First-principles data

| Crystal | System | Functional | Remark | Result |
|---|---|---|---|---|
| OSG (SiCOH) with one methyl group per three Si atoms (modeled as Si30C10O55H30) | reaction Si-CH3 + HF → Si-F + CH4 of one molecule with one Si-CH3 bond, single typical site: bond length 1.83 Å, Si under attack with 3 O and 1 C neighbors, departing C with 3 H and 1 Si neighbors and angles to the bond of 110°, 110° and 112° | transition-state theory on r2SCAN+rVV10 | not checked against measurements; the glass is a bond-switching model; no tunnelling or back reaction | log10 of the attempt frequency in s⁻¹ at 900 °C, including the zero-point energy factor 12.3 |
| a-SiCN:H (39 at.% H, Si36N22C28H54) | reaction Si-CH3 + HCl → Si-Cl + CH4 of one molecule with one Si-CH3 bond, one bond chosen for a low TS, 1.87 Å long, coordination 1 N + 3 C at the attacked Si and 3 H + 1 Si at the leaving C, angles to the bond at that C 111°, 111°, 112° | transition-state theory on r2SCAN+rVV10 | not checked against measurements; the glass is a bond-switching model; the highest of 2 saddles; a higher saddle may lie on the way; no tunnelling or back reaction | log10 of the attempt frequency in s⁻¹ at 900 °C, including the zero-point energy factor 12.0 |
| La2Si2O7 (amorphous) | reaction La-O + H2O → La-OH + H-O of one molecule with one La-O bond, at one typical 2.64 Å bond of the attacked LaO8 unit, leaving-group O attached to 1 Si and 3 La, its other bonds at 94°, 98° and 113° to this one | transition-state theory on r2SCAN+rVV10 | not checked against measurements; a learned potential made the glass; other bonds change too; the attacked bond doesn't fully break; a higher saddle may lie on the way; no tunnelling or back reaction | log10 of the attempt frequency in s⁻¹ at 25 °C, including the zero-point energy factor 13.2; log10 of the attempt frequency in s⁻¹ at 400 °C, including the zero-point energy factor 13.2; log10 of the attempt frequency in s⁻¹ at 900 °C, including the zero-point energy factor 13.3 |
| a-SiCN:H (21 at.% H, Si46N32C26H28) | reaction Si-N + H2O → Si-OH + H-N of one molecule with one Si-N bond, at one 1.79 Å bond picked for a low transition state and for a low product, with the attacked Si bonded to 1 H and 3 N, and the leaving N to 3 Si at angles of 89° and 120° to the bond | transition-state theory on r2SCAN+rVV10 | not checked against measurements; the glass is a bond-switching model; the highest of 2 saddles; no tunnelling or back reaction | log10 of the attempt frequency in s⁻¹ at 25 °C, including the zero-point energy factor 11.3; log10 of the attempt frequency in s⁻¹ at 400 °C, including the zero-point energy factor 11.3; log10 of the attempt frequency in s⁻¹ at 900 °C, including the zero-point energy factor 11.3 |